Computed values

[r²SCAN] In4PdCe (space group Cmcm): mass density = 8.21 g/cm^3
[r²SCAN] Co11Gd3B4 (space group P6/mmm): mass density = 9.01 g/cm^3